Calculated properties

## underdense amorphous InGaZnO4 of density 4.75 g/cm³, Ga atom (bonded to 4 O; 2.58 Å from the defect) at an O vacancy (charge +2; the missing O was bonded to 1 In and 2 Ga; nearest metals In at 2.5 Å, Ga at 2.6 Å, Ga at 2.8 Å, Zn at 3.3 Å and Zn at 3.3 Å)
r²SCAN results
remark: not checked against measurements; a learned potential made the glass; without the cell's charged background, about 0.2 eV higher per unit of positive charge; with the core hole its sign may differ
Ga 1s binding energy shift in the initial-state approximation, relative to the Ga mean in the pristine film: 0.47 eV
initial-state Ga 1s core-level binding energy shift relative to the same atom in the defect-free structure: 0.41 eV